1. barium zirconium hafnium oxide (Ba3ZrHf2O9) (space group P4/mmm): PBE electron effective mass 0.50 m0
2. CuGaW2O8 (space group P2), +1.5% biaxial strain in the (010) plane, other dimensions held: PBE electron effective mass 1.50 m0
3. Li2GeS3 (space group Cc), +1.12% shear strain between [001] and [010]: PBE (remark: doubtful) electron effective mass 0.63 m0
4. Al2BaO12Pb3Ta2 (space group I4mm): r²SCAN+rVV10 (remark: doubtful) electron effective mass 0.44 m0